DFT results

r2SCAN with HSE06 band edges predicts that a missing oxygen atom (v(O)) in monoclinic SrO2 (C2/c) (equilibrated with the crystal's decomposition phases) (remark: further charges may be stable; From another starting structure this defect rearranged the whole cell, so a lower form exists, its energies are upper limits, and its levels may be wrong) has a midgap formation energy of 0.43 eV. r2SCAN+rVV10 with HSE06 band edges predicts that an interstitial hydrogen atom (H(i)) in tetragonal WOF4 (I4) (in the growth limit that most favours this defect) (remark: further charges may be stable) has a midgap formation energy of -0.07 eV. r2SCAN with HSE06 band edges gives N on O's site in CaAl2O4 (P21/c) (site 4e at 0.21 0.07 0.04, in the growth that favours it most) a midgap formation energy of 2.32 eV. r2SCAN+rVV10 with HSE06 band edges predicts that a substitutional oxygen impurity at the tellurium site (O(Te)) in wurtzite CdTe (P63mc) (in the growth limit that most favours this defect) has a midgap formation energy of 1.20 eV.